DFT results

When Fe_W at a ⟨100⟩-type edge dislocation in cubic tungsten in Im-3m (b = ⟨100⟩, ξ ∥ ⟨011⟩, (011) glide plane, defect repeated periodically every 8.9 Å along the line) is calculated with GGA-PBEsol, the nearest-neighbor distance of Fe at the dislocation core is 2.45 Å, the Löwdin charge on Fe at the dislocation core is 0.33 e, the distance from the dislocation core center to the most stable site is 1.8 Å and the percentage excess in Voronoi volume at its preferred site in the pristine core is -5.7 %.